HSE06@PBE run on Sn2GeSeTe2(11-20) (P3m1, No. 156), 6.4 Å thick layer finished: ionization energy = 4.65 eV
r2SCAN run on Ag2Ti2SiGe (Pmn2_1, No. 31) finished: ΔHf = -0.25 eV per atom